According to r2SCAN, LiSrSb in P$\bar{6}$m2, #187 has a m*$_{DOS}$,h of 1.48 m_0 and an energy separation between the highest and second-highest valence bands at the VBM k-point of 0.00 eV.